Calculated properties

AgCsTeS₃(001) slab [P2₁/c], 12.2 Å thin film by HISS+SOC => computed band-gap energy 0.53 eV; vs measured: bulk AgCsTeS3 (β-KAgTeS3 type): band gap 2.4 eV
ZrPS [P4/nmm] by r2SCAN+SOC => computed band-gap energy 0.00 eV
WPtNi2 [I-4m2], (100) surface, 3.6 Å film by vdW-DF3-opt1 => computed band-gap energy 0.00 eV
Mo₂Nb₂TaSi₁₀(001) slab [Fmmm], 11.4 Å thin film by PBEsol => computed band-gap energy 0.00 eV
Mo₂TaSi₆(100) slab [C2/m], 17.8 Å thin film by vdW-DF3-opt1 => computed band-gap energy 0.00 eV
Na2TlAs [P21/m], (010) surface, 6.8 Å film by HSE06 => computed band-gap energy 1.10 eV
Bi₃SbS₆, (110)-cut slab, around 8 Å in thickness, indices relative to the ordered structure's axes, outermost S exchanged for Se by HSE06 => computed band-gap energy 1.20 eV
Ag₅Pt, (101̄0)-cut slab, film thickness ca. 13 Å, Miller–Bravais indices {11-20} in the hexagonal parent, Cu substitution at the outermost Ag positions by r²SCAN => computed band-gap energy 0.00 eV
CaSrSCl₂ [P2/m] by r2SCAN+D4 => computed band-gap energy 4.05 eV
CrNbC₂ [P4/mmm] by PBEsol => computed band-gap energy 0.00 eV
Pd₂La₂PAsO₂ [P4mm] by HSE06 => computed band-gap energy 0.00 eV
CsRb2Ag3BiSb [R3m] by DD-RSH-CAM => computed band-gap energy 1.89 eV